compound; space group; system; theory; remark; result
a-InGaZnO₄ with OH coverage of 6.9 nm⁻²; -; "surface O atom (bonded to Ga and Zn, and to Sn of the adsorbate; 0.7 Å below the adsorbate-free surface's top heavy atom) beside the adsorbed product of the step O-Sn(NMe2)3* + H2O → O-Sn(NMe2)2(OH)* + HNMe2 (earlier: Sn(NMe2)4 binds at O-H and loses NMe2 as HNMe2), surface coverage 0.86 nm⁻²"; r2SCAN+rVV10; "one small patch, and a learned potential made the glass; the surface is metastable, as it has a lower form; the product may have lower forms"; "d(O–Ga) 1.84 angstrom; d(O–Zn) 1.88 angstrom; O–Sn bond length to the adsorbate 2.16 angstrom"
(101)-oriented α-cristobalite SiO₂ with 4.9 single surface silanol groups per square nanometer; -; "etch step (*O)3SiF + HF(g) + H2O(g) → (*O)2SiF2 + *OH + H2O(g) (HF breaking the Si-O back bond, with H2O as the proton's relay; biaxially strained by -4%), computational cell spanning 1.50 nm² in the surface plane"; HSE06-D3(BJ)//r2SCAN+rVV10; "not checked against measurements; a better way to the gas may need less"; E_des of the gaseous product 0.35 eV
hafnon (HfSiO₄); -; vanadium-for-hafnium substitution, minimum-energy configuration at every charge state; DD-r2SCAN; "the supercell may bias an open shell's anisotropy; not checked against measurements"; "algebraically smallest eigenvalue of P_ij, the elastic dipole tensor, in the 0 charge state (positive if the crystal expands) -13.7 eV; intermediate eigenvalue of the elastic dipole tensor in charge state 0 (positive for lattice expansion) -11.6 eV; elastic dipole tensor, max. principal value (q = 0, > 0 for expansion) -11.6 eV"
α-Al₂O₃(0001) covered by 5.1 terminal OH and 5.1 bridging OH groups per nm²; -; etch step *Al + *OH + HI(g) → *Al-I + H2O(g) (HI turning OH into H2O), computational cell spanning 1.37 nm² in the surface plane; HSE06-D3(BJ)//r2SCAN+rVV10; "not checked against measurements; a higher saddle may lie on the way; the saddle covers only a later part of the step; the saddle may be that of another motion"; "ΔE‡ relative to the initial state of the path 0.01 eV; ΔE_TS vs. isolated reactants -0.95 eV; ΔE_overall (maximum of later-state minus earlier-state energy, incl. desorption) 0.72 eV"
zinc-blende SiGe; F-43m; Ag on Si's site, an ordered alloy, charge -2, spin 1/2, about C1 symmetry, nucleus: Ge with 4 Si at 2.40 to 2.41 Å, 3.89 Å from the atom with the most spin; DD-PBE0 on HSE06 geometries; -; net spin within the atom's Voronoi cell 0.030 electrons
Ru(0001)-(2×2) with 0.25 ML of O in hcp sites; -; "surface Ru atom (bonded to 9 Ru, and to O of the adsorbate; 1.2 Å below the adsorbate-free surface's top heavy atom) beside intact adsorbed SOCl2, surface coverage 0.99 nm⁻²"; r2SCAN ΔSCF on r2SCAN+rVV10 geometries; at best metastable, as a reacted form is lower; "binding energy of the Ru 3d5/2 photoemission line (zero at the Fermi level, calibrated using one measured line) 279.67 eV; Ru 3d5/2 chemical shift referenced to the substrate's own Ru 3d5/2 line -0.32 eV; initial-state contribution to the Ru 3d5/2 core-level shift relative to the substrate peak -0.27 eV; ΔBE_final(Ru 3d5/2) vs. substrate peak -0.05 eV"
cerium-doped ZrO₂ in the polar Pca2_1 phase, Ce on 6.25% of cation sites; -; +3% biaxial strain relative to the polar phase's (001) plane, lowest-energy orientation for this phase, one Zr₃₀Ce₂O₆₄ SQS cell; r2SCAN+rVV10; -; "mean Bader charge on Ce atoms 2.42 e; mean Bader charge on Zr atoms 2.69 e; mean Bader charge on O atoms -1.34 e"
non-crystalline SiOCN with 11 atom % H (represented by Si₄₀O₄₀N₁₈C₁₀H₁₄); -; reaction Si-O + HCl → Si-Cl + H-O of one molecule with one Si-O bond, initial state with the molecule adjacent, one site selected for a low TS, site geometry: d(Si–O) = 1.62 Å, ∠Si–O–Si = 111°, neighbors: 3 O + 1 N (attacked Si), 2 Si (leaving O); r2SCAN+rVV10; the glass is a bond-switching model; "Si(attacked)–O(leaving) distance 1.61 angstrom; interatomic distance from the attacked Si center to the Cl of the reacting molecule 3.44 angstrom; Cl(molecule)–H(transferred) distance 1.39 angstrom; O(leaving)–H(transferred) distance 4.35 angstrom"
Ga7AlAs8; F-43m; Ta on Ga's site, an ordered alloy, on the 4a site with 4 As neighbours at a mean 2.46 Å; HSE; -; "ZPL energy for electron capture by the +1 charge state 0.86 eV; relaxation energy E_rel (electron capture, initial charge +1) 0.09 eV; luminescence band maximum for radiative capture of an electron by the defect with charge +1 0.77 eV; emission FWHM at room temperature for electron capture in charge state +1 0.16 eV"
amorphous form of In₂O₃; -; "O atom (bonded to 4 In; 3.18 Å from the defect) at an O vacancy holding one H (charge +1; as H on metal; the missing O was bonded to 4 In; nearest metals In at 2.2 Å, In at 2.3 Å, In at 2.3 Å, In at 2.6 Å and In at 3.9 Å)"; r²SCAN; "not checked against measurements; a learned potential made the glass; without the cell's charged background, about 0.2 eV higher per unit of positive charge; with the core hole its sign may differ"; "initial-state contribution to the O 1s binding energy shift from the average over O atoms in the defect-free film 0.04 eV; initial-state O 1s core-level binding energy shift relative to the same atom in the defect-free structure 0.18 eV"
C; Fd-3m, No. 227; nearest-neighbor O_C–B_C pair, minimum-energy configuration at every charge state; HSE; -; "defect relaxation volume for q = 0 3.8 Å^3; minimum dE_f/dε over defect orientations for biaxial tensile strain in the (001) plane, charge state 0 -210 meV/%; largest (most positive or least negative) strain derivative of the formation energy among defect orientations, (001) biaxial tension, q = 0 -162 meV/%; strain derivative of the defect formation energy for uniaxial stress along [110] (tensile strain positive), charge state 0, minimum over defect orientations -190 meV/%; strain sensitivity of the defect formation energy under [110] uniaxial tensile stress, signed maximum over orientations (q = 0) -17 meV/%"
anatase TiO₂ co-doped with 1 Gd and 1 Ta on Ti sites per 16 formula units; -; lowest in energy of the arrangements tried, cell shape and volume relaxed, space group P1; HSE06 on r2SCAN+rVV10 geometries; "not checked against measurements; 4f levels left out"; computed bandgap energy 3.7 eV
HfZrO₄; Pc, No. 7; nearest-neighbor Hᵢ–v_O pair, O site, 1 Hf + 2 Zr neighbours at a mean 2.11 Å, net moment 0 μB at charge -1 and 1 μB at charge -2, metastable form at charge -1; r²SCAN; "from an extrapolated curve; such barriers missed their lab check, and real ones can be far lower"; electron capture barrier from Marcus theory (initial charge state -1) 0.11 eV
Mo(110)–monoclinic HfO₂(010)–Mo(110) junction with O added at an areal density of 5.6 nm⁻²; -; "H on O's site (1.8 Å into the monoclinic HfO2(010) from the electrode's outer plane; nearest its centre are H at 0.0 Å, Mo at 1.8 Å and Hf at 2.1 Å) in a stack"; PBEsol on r2SCAN geometries; "atoms' shifts narrowly missed their lab check; one small model of the interface"; "defect-induced O 1s core-level binding-energy shift without final-state effects, for an individual atom 3.5 Å from the defect centre 0.06 eV; defect-induced Mo 3d core-level binding-energy shift without final-state effects, for an individual atom 3.6 Å from the defect centre 0.01 eV; defect-induced O 1s core-level binding-energy shift without final-state effects, for an individual atom 3.6 Å from the defect centre 0.03 eV"
4H-SiC; -; nearest-neighbor Fᵢ–Be_Si pair, 4H polytype, charge -1, C1 symmetry, atom: the defect's F, with 1 C and 1 Be as neighbours; r²SCAN; -; C–F–Be bond angle 149 °
m-ZrO₂; -; nearest-neighbor Hᵢ–Al_Zr pair, charge -1, spin 1/2, about C1 symmetry, nucleus: Zr with 7 O at 2.08 to 2.25 Å, 3.31 Å from the atom with the most spin; HSE; "hardly checked against measurements for such a metal; this charge is never the stable one; much of the isotropic part may be the PAW potential's error; the isotropic part is numerically unsure by about 3 MHz; the orbital term is left out, and may be large; the isotropic part lacks core polarization"; "⁹¹Zr hyperfine interaction tensor eigenvalue closest to zero 13.5 MHz; A(⁹¹Zr) principal value (middle in magnitude) 26.5 MHz; ⁹¹Zr hyperfine interaction tensor eigenvalue of greatest magnitude 29.4 MHz"
amorphous In-Ga-Zn-O (In:Ga:Zn = 2:3:1); -; "Ga atom (neighbours O at 1.83, 1.86 and 1.89 Å; H at 1.62 Å; nearest metal Ga at 2.81 Å; 1.62 Å from the defect) at an O vacancy with one H 3.4 Å away (charge -1; as H on metal; the missing O was bonded to 2 In, 1 Ga and 1 Zn; the metals nearest to the vacant site are In at 1.5 Å, In at 1.8 Å, In at 2.6 Å, In at 2.8 Å and Ga at 3.4 Å)"; LAK on r2SCAN geometries; "such values missed their lab check; a learned potential made the glass; metals trap two of the electrons, and in HSE06 such forms are almost never as stable as charge +1"; "⁷¹Ga quadrupolar coupling constant C_Q 15.4 MHz; EFG tensor asymmetry 0.75"
ZnS; F-43m, No. 216; interstitial Ag at the full screw dislocation core, Burgers vector 1/2⟨110⟩, line along ⟨110⟩, core structure: shuffle set, in the middle of a six-membered ring, one defect per 15.2 Å of line; HSE06 on r2SCAN geometries; "the same calculation in r2SCAN missed its lab check in Si; the core shifts or is rebuilt, so it depends on the defects' spacing"; "binding energy to the dislocation (positive = attractive) at a Fermi level 0.13 eV above the VBM 1.14 eV; binding energy to the dislocation (positive = attractive) at a Fermi level 3.19 eV above the VBM 2.24 eV"
reaction of SiHCl₂F with HF to form SiHClF₂ and HCl in the gas phase; -; -; ωB97X-D3(BJ); -; "d(Si–F) of the new bond in the first product 1.58 angstrom; Mayer bond order between the newly bonded Si and F atoms in the first product 1.15; q_Hirshfeld(Si) in product 1 0.52 e; H–Cl internuclear separation for the new bond in the second-listed product 1.28 angstrom; Mayer bond order of the second product's new hydrogen–chlorine bond 0.99"
ScAl₇N₈; Cm, No. 8; Auᵢ, alloy with ordered site occupancies, growth conditions best suited to forming the defect, μ_Au − μ_Au(elemental) = 0 eV; r2SCAN with HSE06 band edges; "a lower state may be missing; an unsure finite-size correction; not checked against measurements"; formation energy E_f of the defect with charge +3 for a Fermi level at the top of the valence band 2.77 eV
Ta(110) (clean surface); -; Xe atom (no bond to the surface) of reacted XeF2 (split into Xe (with no bond to the surface) and 2 × F (on Ta)), surface coverage 0.81 nm⁻²; PBEsol ΔSCF on r2SCAN+rVV10 geometries; "its lab check passed, but had no case like this; other products may be lower"; binding energy of the Xe 3d5/2 photoemission line (zero at the Fermi level, calibrated using one measured line) 670.26 eV
amorphous Ga-Zn oxide (Ga:Zn = 2:1); -; Ga atom (bonded to 4 O at 1.83 to 1.89 Å) (the higher in coupling of 2 such), defect-free, quenched sample 3; r²SCAN; "such values missed their lab check; a learned potential made the glass"; "⁷¹Ga quadrupolar coupling constant C_Q -10.4 MHz; EFG tensor asymmetry 0.46"
water-induced splitting of the Si–N linkage of SiF₃-N(SiH₃)₂ (a molecular model of silicon nitride) in aqueous media; -; competing associative path, not the lowest found, 6 extra explicit waters, pure water; ωB97M-V/C-PCM//B3LYP-D4; "this method missed its lab check; ωB97M-V's Si-N barriers are far below those from measured etch rates"; largest free energy barrier at 25 °C measured from the reactants or any preceding minimum 42.7 kJ mol⁻¹
romarchite (SnO); -; Ce_Sn; DD-RSH-CAM; "a further charge may be stable; this method missed its lab check"; "maximum stable charge state 1 e; lower limit of the stable charge states 0.00 e"